Computed values

V_O+H near the interface of the HfO2/SiO2/Si(001) stack (model 2), 0.8 Å inside the amorphous SiO2 layer from interface 1, the top (001) Si face | DFT-HSE06 (remark: one site in one model; the passivant doesn't stay bonded at the defect; this method missed its lab check) | A_iso(29Si) of the atom with the highest spin population, q = 0: -277.2 MHz
diamond cubic Si (space group Fd-3m), Au on Si's site next to interstitial Na, charge +1, spin 1/2, about Cs symmetry, nucleus: Na with 9 Si at 2.52 to 2.84 Å and 1 Au at 2.68 Å, part of the defect, 4.47 Å from the atom with the most spin | DD-PBE0 on HSE06 geometries (remark: the ground state is unsure; the isotropic part lacks core polarization) | ²³Na isotropic hyperfine coupling constant: 0.75 MHz | ²³Na dipolar hyperfine coupling T (A∥ = a_iso + 2T): 0.45 MHz